Computed values

Compound & Space group & System & Functional & Result \\
\hline
CsF5KMoO & Imm2 & (010) biaxial strain, ε∥ = +2%, ε⊥ = 0 & HSE06 & mean distance to the nearest neighbour 2.131 Å; shortest distance from Cs to its first shell of neighbours 3.155 Å; longest distance from Cs to its first shell of neighbours 3.442 Å \\
tantalum palladium silicide (Ta3PdSi3) & C2/m & fixed Zr3PdSi3 cell & r²SCAN & mean distance to the nearest neighbour 2.564 Å; mean distance from the Ta site to its first shell of neighbours 2.883 Å \\
intermetallic Li3Ag2Cu & Amm2 & (001) biaxial strain, ε∥ = -3%, ε⊥ = 0 & r²SCAN & mean distance to the nearest neighbour 2.657 Å; shortest distance from Ag to its first shell of neighbours 2.644 Å; longest distance from Ag to its first shell of neighbours 2.866 Å \\
tin sulfide (Sn3S) & Pmm2 & (001) biaxial strain, ε∥ = +3%, ε⊥ = 0 & r²SCAN & mean distance to the nearest neighbour 2.853 Å; shortest distance from Sn to its first shell of neighbours 2.682 Å; longest distance from Sn to its first shell of neighbours 3.147 Å \\
tungsten carbide (W2C) & P-31m & under uniaxial strain of +1.6% in the [0001] direction, other dimensions fixed & r²SCAN & mean distance to the nearest neighbour 2.113 Å; shortest distance from W to its first shell of neighbours 2.108 Å; longest distance from W to its first shell of neighbours 2.130 Å \\
intermetallic Ni6Ga2In & C2/m & fixed Ni6Ga2Al cell & r²SCAN & mean distance to the nearest neighbour 2.402 Å; mean distance from the In site to its 10 nearest neighbours 2.518 Å \\
F4P & P1 & fixed AsF4 cell & r²SCAN+D3(BJ) & mean distance to the nearest neighbour 1.569 Å; mean distance from the P site to its first shell of neighbours 1.671 Å \\
indium bromide (InBr) & Cmcm & (010) biaxial strain, ε∥ = -4.5%, ε⊥ = 0 & PBEsol & mean distance to the nearest neighbour 2.982 Å; shortest distance from Br to its first shell of neighbours 2.982 Å; longest distance from Br to its first shell of neighbours 3.092 Å \\
magnesium zinc chloride (MgZn2Cl6) & C2/m & (001) biaxial strain, ε∥ = -2.25%, ε⊥ = 0 & r²SCAN+rVV10 & mean distance to the nearest neighbour 2.444 Å; shortest distance from Zn to its first shell of neighbours 2.438 Å; longest distance from Zn to its first shell of neighbours 2.450 Å \\
CaC2-type C2Y & - & under uniaxial strain of +2% in the [110] direction, other dimensions fixed & r²SCAN & mean distance to the nearest neighbour 1.677 Å; shortest distance from Y to its first shell of neighbours 2.446 Å; longest distance from Y to its first shell of neighbours 2.729 Å \\
intermetallic CoNi5Al2 & I4/mmm & fixed Ni5PtAl2 cell & r²SCAN & mean distance to the nearest neighbour 2.534 Å; mean distance from the Co site to its 12 nearest neighbours 2.549 Å \\
Ag3CuS8Si2Zn2 & P1 & under uniaxial strain of +2% in the [010] direction, other dimensions fixed & r²SCAN & mean distance to the nearest neighbour 2.247 Å; shortest distance from S to its first shell of neighbours 2.117 Å; longest distance from S to its first shell of neighbours 2.600 Å \\
Gd3Pb7 & Cmmm & on the lattice of Gd3Sn7 & PBEsol & mean distance to the nearest neighbour 3.105 Å; mean distance from the Pb site to its 12 nearest neighbours 3.324 Å \\
rhombohedral perovskite GaLaO3 & - & +3.6% shear, axes [0001] and [1-100] & HSE06 & mean distance to the nearest neighbour 2.055 Å; shortest distance from O to its first shell of neighbours 1.958 Å; longest distance from O to its first shell of neighbours 2.001 Å \\
N-Nb2O5 & C2/m & -3.6% biaxial strain in the (001) plane, other dimensions held & HSE06 & mean distance to the nearest neighbour 1.826 Å; shortest distance from O to its first shell of neighbours 1.729 Å; longest distance from O to its first shell of neighbours 1.959 Å \\
intermetallic Co4PtRh3 & R3m & fixed Co4PtMn3 cell & PBEsol & mean distance to the nearest neighbour 2.407 Å; mean distance from the Rh site to its 12 nearest neighbours 2.540 Å \\
intermetallic Fe4PtPd & F-43m & noncoplanar tetrahedral spin state & PBEsol & mean distance to the nearest neighbour 2.485 Å \\
manganese iron germanide (MnFe6Ge6) & P6/mmm & under uniaxial strain of +2% in the [11-20] direction, other dimensions fixed & r²SCAN & mean distance to the nearest neighbour 2.529 Å; shortest distance from Mn to its first shell of neighbours 2.740 Å; longest distance from Mn to its first shell of neighbours 3.254 Å \\
intermetallic Zr3Ir2Cu & P4/mmm & fixed Zr3Co2Cu cell & r²SCAN & mean distance to the nearest neighbour 2.757 Å; mean distance from the Ir site to its 14 nearest neighbours 2.956 Å \\
FeRh2Al & P4/mmm & spins 120° spiral & PBEsol & mean distance to the nearest neighbour 2.564 Å \\
tungsten tin sulfide (WSnS4) & Cm & fixed WSnSe4 cell & r²SCAN+rVV10 & mean distance to the nearest neighbour 2.443 Å \\
intermetallic ZrPt7 & Fm-3m & under uniaxial strain of +3% in the [111] direction, other dimensions fixed & r²SCAN & mean distance to the nearest neighbour 2.819 Å; shortest distance from Pt to its first shell of neighbours 2.819 Å; longest distance from Pt to its first shell of neighbours 2.876 Å \\
MoSeTe3Zr & P3m1 & +1.5% shear, axes [11-20] and [0001] & r²SCAN+rVV10 & mean distance to the nearest neighbour 2.743 Å; shortest distance from Se to its first shell of neighbours 2.658 Å; longest distance from Se to its first shell of neighbours 2.671 Å \\
intermetallic MgFeSn & P4/nmm & moments alternating up-down-up-down & PBEsol & mean distance to the nearest neighbour 2.724 Å \\